Simulation summary

With HSE06, we obtain for NaFeTi3O8 (space group Cm) a calculated band-gap energy of 3.93 eV.